Computed values

When Zr₆MnZn₅ (P4/mmm) (wavelength: 555, thickness: 200) is calculated with r²SCAN, for the best-conducting or the mean polarisation (remark: above a zero of ε1 at 0.48 eV that is too damped to count), the lowest plasmon excitation energy (polarization-averaged or polarized along the best-conducting direction) is 15.22 eV.
We ran r²SCAN, for the best-conducting or the mean polarisation on La₂N (R-3m) (remark: above a zero of ε1 at 2.61 eV that is too damped to count) and found that its lowest plasmon excitation energy (polarization-averaged or polarized along the best-conducting direction) is 11.17 eV.
When ZrCuSn (Pnma) is calculated with r²SCAN, for the best-conducting or the mean polarisation (remark: above a zero of ε1 at 0.73 eV that is too damped to count), the lowest plasmon excitation energy (polarization-averaged or polarized along the best-conducting direction) is 15.59 eV.
We ran PBEsol, for the best-conducting or the mean polarisation on Ca₃N (P6₃/mcm) (wavelength: 1064, thickness: 10) and found that its lowest plasmon excitation energy (polarization-averaged or polarized along the best-conducting direction) is 1.89 eV.
When Hf₄CO (P2₁/c) is calculated with r²SCAN+rVV10, for the best-conducting or the mean polarisation (remark: above a zero of ε1 at 2.04 eV that is too damped to count), the lowest plasmon excitation energy (polarization-averaged or polarized along the best-conducting direction) is 17.16 eV.
When YAgAl₂ (Cmcm) is calculated with r²SCAN, for the best-conducting or the mean polarisation (remark: above a zero of ε1 at 0.60 eV that is too damped to count), the lowest plasmon excitation energy (polarization-averaged or polarized along the best-conducting direction) is 13.94 eV.
We ran r²SCAN, for the best-conducting or the mean polarisation on Ca₃Cu₂Ge₃ (Cmcm) (remark: above a zero of ε1 at 1.29 eV that is too damped to count) and found that its lowest plasmon excitation energy (polarization-averaged or polarized along the best-conducting direction) is 13.95 eV.
When Sr₂ZnIn₃ (Cm) is calculated with r²SCAN, for the best-conducting or the mean polarisation (remark: above a zero of ε1 at 0.71 eV that is too damped to count), the lowest plasmon excitation energy (polarization-averaged or polarized along the best-conducting direction) is 10.90 eV.
We ran r²SCAN, for the best-conducting or the mean polarisation on V₄Co₂N (Fd-3m) (remark: above a zero of ε1 at 0.25 eV that is too damped to count) and found that its lowest plasmon excitation energy (polarization-averaged or polarized along the best-conducting direction) is 14.04 eV.
When Y6C3Te2 (C2/m) (wavelength: 1550, thickness: 10) is calculated with r²SCAN, for the best-conducting or the mean polarisation (remark: above a zero of ε1 at 0.94 eV that is too damped to count), the lowest plasmon excitation energy (polarization-averaged or polarized along the best-conducting direction) is 15.54 eV.
When SrMgCu10 (Pmmm) is calculated with r²SCAN, for the best-conducting or the mean polarisation, the lowest plasmon excitation energy (polarization-averaged or polarized along the best-conducting direction) is 7.77 eV.
We ran r²SCAN, for the best-conducting or the mean polarisation on ZrNb₂C₃ (Immm) (remark: above a zero of ε1 at 1.88 eV that is too damped to count) and found that its lowest plasmon excitation energy (polarization-averaged or polarized along the best-conducting direction) is 17.35 eV.